Computed values

MoF2* + H* -> MoF* + HF* on Mo (110) was studied in r2SCAN+rVV10//rev-vdW-DF2 (remark: the same calculation in rev-vdW-DF2 missed its lab check; a lower path, on which other bonds change too, may exist), where its E_act vs. separately adsorbed reactants equals 2.45 eV.

CH3C(C)C(CH2)(CH3)O* + O* -> CH3C(C)C(CH)(CH3)O* + OH* on Ru (0001) was studied in rev-vdW-DF2 (remark: this method missed its lab check), where its E_act vs. separately adsorbed reactants equals 1.61 eV.